Simulation summary

[r2SCAN] YMoFe11 in Imm2: bulk modulus K = 146 GPa